With r2SCAN meta-GGA, we obtain for neutral antisite Zn on the Sc sublattice (ZnSc) (8-fold site) in Sc4PtZn2Ga (space group R-3m) (32-atom supercell, referenced to the pure elements) a formation energy of 1.21 eV.
With r2SCAN+rVV10, we obtain for the (100) surface of Sc2Mn2CSi2 (space group I4/mmm) (5.7 Å film) a density of states within about 0.2 eV of the Fermi level of 0.655 states/eV per atom, a spin polarisation near the Fermi level of 2.88 % and a largest spin moment on one atom of 3.207 μB.
Calculations on neutral antisite Mo on the Te sublattice (MoTe) in ordered W0.75Mo0.25Se1.5Te0.5 (space group Imm2) (24-atom supercell, referenced to the pure elements) with TM (remark: doubtful: it includes the strain energy of another functional's geometry) yield a formation energy of 4.52 eV.
Calculations on LaIrO5 (space group C2/c) with r2SCAN meta-GGA yield a lattice constant a of 9.254 Å, a lattice constant b of 6.632 Å, a lattice constant c of 7.615 Å and a β of the conventional cell of 114.1 °.
With r2SCAN meta-GGA, we obtain for the (11-20) surface plane of B5SbAs4 (space group R3m) (slab thickness = 6.9 Å) a mean distance to the nearest neighbour of 2.049 Å, a distance between the film's outermost nuclei of 6.198 Å and a shortest distance between two atoms of 1.996 Å.
With r2SCAN meta-GGA, we obtain for Cd4MnS5 (space group I-4) a lattice constant a of 9.197 Å and a lattice constant c of 5.818 Å.
Calculations on Ca replacing Sr (CaSr) (13-fold site) in Sr4In2N (space group I4_1/amd) (1/16 substitution) with HSE06 hybrid DFT yield a density of states within about 0.4 eV of the Fermi level of 0.338 states/eV per atom.
Calculations on Mn replacing Si (MnSi) in SrSiO3 (space group Pm-3m) (1/8 substitution) with r2SCANh yield a calculated widest gap near the Fermi level of 2.443 eV, a calculated gap between filled and empty levels of 2.443 eV, a net spin moment of the cell of 3 μB and a largest spin moment on one atom of 2.575 μB.
With DFT-LDA, we obtain for the (100) surface plane of Ca3Ag2 (space group P4/mbm) (slab thickness = 12.0 Å) a work function of 3.02 eV.
With DFT-LDA, we obtain for the (100) surface plane of MgY4Te5 (space group I4/m) (slab thickness = 9.6 Å) a work function of 3.19 eV.
Calculations on Cu replacing Ge (CuGe) (site 2 of 3) in La2Pd3ZnGe4 (space group C222) (1/12 substitution) with optB88-vdW yield a density of states within about 0.4 eV of the Fermi level of 0.427 states/eV per atom.
With WC, we obtain for the (100) surface of TiFePt2 (space group I4/mmm) (5.8 Å film) (remark: doubtful: it includes the strain energy of another functional's geometry) a surface energy of 2.79 J/m2.
With PET-OMat-S (machine-learned potential), we obtain for a neutral Ge-site vacancy (VGe) (next to 6 Fe and 3 Mn) in MnFeGe (space group P-62m) (27-atom supercell, referenced to the pure elements) (remark: doubtful) a formation energy of 1.99 eV.
Calculations on the (11-20) surface plane of HgPbO3 (space group R-3) (slab thickness = 5.8 Å) with r2SCAN meta-GGA yield a mean distance to the nearest neighbour of 2.052 Å, a distance between the film's outermost nuclei of 5.213 Å and a shortest distance between two atoms of 1.996 Å.
With r2SCAN meta-GGA, we obtain for the (11-20) surface of CaZnSi (space group P63/mmc) (10.4 Å film) a calculated smallest direct gap of 0.530 eV.
Calculations on the (0001) surface of Fe3Pt (space group P63/mmc) (10.6 Å film) with r2SCAN meta-GGA yield a surface energy of 2.00 J/m2.